LAK run on H_O substitution in the TiN(001)/amorphous Ta2O5/TiN(001) sandwich containing 5.2 extra O per nm², interface #1, 2.3 Å from the electrode's outermost atomic layer, first shell of 1 Ta and 1 Ti, 8.6×10¹³/cm² (remark: one site in one model; the defect moves or rebonds away from this site; includes a wider rearrangement of the stack; only its sign was checked against measurements) finished: electron injection barrier shift (positive = EWF increase) = -0.15 eV
LAK run on Si replacing Hf in the TaC(001)/m-HfO2(001)/TaC(001) MIM stack, 3.2 Å from the electrode's outer plane at interface 1, in the monoclinic HfO2, at a site bonded to 1 C + 5 O, 7.5×10¹³ per cm² (remark: one site in one model; the defect moves or rebonds away from this site; includes another atom's leaving its site; includes a wider rearrangement of the stack; another form of the defect shifts it differently; only its sign was checked against measurements) finished: electron injection barrier shift (positive = EWF increase) = 0.74 eV
DFT-HSE06 run on Si on Mo's site in a stack of monoclinic HfO2(010) between Mo(110) electrodes, outermost electrode layer at interface 1, site coordinated by 10 Mo + 1 O, 9.4×10¹³ cm⁻² (remark: one site in one model; only its sign was checked against measurements) finished: electron injection barrier shift (positive = EWF increase) = 0.03 eV
DFT-PBEsol run on Nb_Hf in an amorphous HfO2/amorphous SiO2 stack between TiN(001) electrodes with 1.7 excess O per nm², site 2.6 Å from the electrode's outer plane (interface 1, amorphous HfO2), 1 N + 6 O neighbours, 8.6×10¹³ /cm² (remark: one site in one model; only its sign was checked against measurements) finished: electron injection barrier shift (positive = EWF increase) = -0.02 eV
DFT-HSE06 run on interstitial H in a stack of monoclinic HfO2(010) between TiN(001) electrodes with 7.5 more O per nm², 3.9 Å inside the electrode from interface 2, 9.4×10¹³ per cm² (remark: one site in one model; only metastable here; only its sign was checked against measurements) finished: electron injection barrier shift (positive = EWF increase) = -0.05 eV
DFT-HSE06 run on Ta vacancy in a stack of amorphous SiO2 between TaN(001) electrodes with 4.0 more O per nm², outermost electrode layer at interface 1, site coordinated by 5 N + 1 O, 8.0×10¹³ cm⁻² (remark: one site in one model; includes another atom's leaving its site; only its sign was checked against measurements) finished: electron injection barrier shift (positive = EWF increase) = -0.08 eV